Calculated properties

1. rock salt zinc(II) oxide [Fm-3m], (001)-oriented surface, thickness t = 4.3 Å: DFT-PBEsol ionization potential 5.27 eV; vs experiment: ZnO (P63mc): ionisation energy 7.82 eV (photothreshold)
2. monoclinic Mo3Se5Te [Cm], 2D sheet, 1L: rev-vdW-DF2 (remark: doubtful) ionization potential 5.25 eV
3. trigonal AlBCO [P3m1], 2D sheet, 1L: DFT (LDA) (remark: doubtful) ionization potential 4.67 eV
4. ordered InSe0.75S0.25, Cd incorporated on the In sublattice (site 4 of 4) in a sheet, 12.5% Cd-doped: DFT (r2SCAN) (remark: doubtful) ionization potential 6.28 eV